DFT (PBE) predicts that CaBiI in No. 69 (at p = 4 GPa) (remark: doubtful) has a density of states within about 0.2 eV of the Fermi level of 0.203 states/eV per atom.

PET-OMat-S (machine-learned potential) gives HfMoSi in F-43m a lowest optical phonon at the zone centre (negative if imaginary) of 99.65 cm⁻¹.

Tersoff (force field) gives alpha-quartz SiO2 in P3221 (-1% biaxial strain in the (0001) plane) an energy relative to the unstrained cell of 0.911 meV/atom and a mean in-plane stress, positive in tension of -1.093 GPa.

SevenNet-l3i5 (machine-learned potential) gives BaRhAgAs2 in No. 119 (-3% isotropic strain within the (001) plane) an energy relative to the unstrained cell of 7.148 meV/atom and a mean in-plane stress, positive in tension of -1.800 GPa.

DFT (PBEsol) gives GaVCGe in No. 160 a volume of 15.1 Å³ per atom.

PBEsol0 predicts that GeSi2N4 in Pm has a calculated smallest direct gap of 5.817 eV.

DFT (PBEsol) gives YSc3InN5 in Cm (+2% biaxial strain in the (010) plane) a volume of 12.5 Å³ per atom.

SevenNet-0 (machine-learned potential) gives tetragonal platinous sulfide ((001) plane strained biaxially by +2%, remaining dimensions unchanged) (remark: without LO-TO splitting) a top optical phonon of 374 cm⁻¹.

rev-vdW-DF2 gives a 2D sheet of WMoSe3Te (uniaxial strain εxx = -1.5%, x ∥ shortest lattice vector) (remark: doubtful) an electron affinity of 4.13 eV.

DFT (PBEsol) predicts that CsNa2CuTe2 in No. 99 has a volume of 35.7 Å³ per atom.

MACE-MPA-0 (machine-learned potential) predicts that HfVCSi in No. 160 has a volume of 13.7 Å³ per atom.

DFT-LDA gives NbMoN2 in No. 174 (remark: doubtful: it includes the strain energy of another functional's geometry) an energy of formation of -1.33 eV per atom.